H/diamond(001)-(2×1), neutral Ge atom on C's site, 1.01 nm² surface cell; r2SCAN+rVV10; q(Ge) from Bader partitioning, first atomic layer: 1.41 e; Bader charge of the Ge atom in the second atomic layer: 1.54 e; Bader charge of the Ge atom (in the third atomic layer (between the dimer rows)): 1.67 e; Bader charge of the Ge atom (in the third atomic layer (under a dimer row)): 1.71 e; Bader charge of the Ge atom (in the fourth atomic layer (between the dimer rows)): 1.68 e; Bader charge of the Ge atom (in the fourth atomic layer (under a dimer row)): 1.71 e
CuAu-ordered Ga₀.₅Al₀.₅As, Ptᵢ defect, alloy with an ordered atomic arrangement; DD-RSH-CAM; Pt–Ga nearest-neighbour bond length for charge 0: 2.39 Å
hexagonal Pd₂Si (P6̄2m, hexagonal), Ptᵢ defect; r2SCAN (remark: not checked against measurements; it pushes an atom of Pd off its site); Pt defect formation energy (reference: elemental bulk Pt): 0.10 eV
F-43m SiGe containing 3.7×10²⁰ cm⁻³ of O_Ge defects (1.56% of Ge sites), ordered alloy, periodic array of neutral dopants, at the undoped r2SCAN lattice, site symmetry mm2, no spin-orbit coupling; TASK on r2SCAN geometries (remark: not checked against measurements); L-valley energy relative to the conduction band minimum in the undoped host: 0.541 eV; doping shift ΔE_L − ΔE_c of the CB valley at L relative to the band edge: 0.071 eV